Calculated properties

Task: estimate the r2SCAN+U result for Sr2FeMoO6 (C2/m).
Answer: mean Bader basin volume (Sr) 15.7 Å³, mean Bader basin volume (Fe) 7.4 Å³, mean Bader basin volume (Mo) 8.9 Å³ and mean Bader basin volume (O) 12.6 Å³

Task: estimate the r2SCAN+rVV10 result for C15H16INO (P-1, #2).
Answer: field gradient Vzz (O) 16.7 ×10²¹ V/m², field gradient's asymmetry (O) 0.58, quadrupole coupling size (O) 10.3 MHz, highest NQR line (O) 2.93 MHz, field gradient Vzz (N) -3.17 ×10²¹ V/m² and field gradient's asymmetry (N) 0.20